[r²SCAN] ordered Hf0.5Zr0.5O2 (P21), rhenium-on-hafnium substitution, an ordered alloy: nearest-neighbor Re-O distance (charge state 0) = 2.01 Å, off-center displacement of Re (charge state 0) = 0.27 Å, nearest-neighbor Re-O distance (charge state -1) = 2.03 Å, off-center displacement of Re (charge state -1) = 0.44 Å, nearest-neighbor Re-O distance (charge state -3) = 2.06 Å, off-center displacement of Re (charge state -3) = 0.72 Å